According to DFT-r2SCAN, CaCu3Al2 in P6/mmm has a resistivity times mean free path along worst axis of 14.6 ×10⁻¹⁶ Ω m². At the DFT-r2SCAN level, LaTa2Fe9 in R-3m, no. 166 shows a resistivity times mean free path along worst axis of 20.3 ×10⁻¹⁶ Ω m² and a spin polarisation of current of 13 %. At the DFT-r2SCAN level, YCr6P4 in P-6m2, no. 187 shows a resistivity times mean free path along worst axis of 58.4 ×10⁻¹⁶ Ω m². At the DFT-r2SCAN level, ZrTi2Fe3 in P4/mmm shows a resistivity times mean free path along worst axis of 12.3 ×10⁻¹⁶ Ω m² and a spin polarisation of current of 39 %. According to DFT-r2SCAN, ScAu5 in P-62m has a resistivity times mean free path along worst axis of 14.2 ×10⁻¹⁶ Ω m². According to DFT-r2SCAN, NaAg2Cd4 in I4/mmm, no. 139 has a resistivity times mean free path along worst axis of 17.2 ×10⁻¹⁶ Ω m². According to r2SCAN+U, NiAu2GaO4 in P-3m1 has a resistivity times mean free path along worst axis of 120 ×10⁻¹⁶ Ω m². According to DFT-r2SCAN, Ce2NiS4 in P21/m has a resistivity times mean free path along worst axis of 428 ×10⁻¹⁶ Ω m² and a spin polarisation of current of -72 %.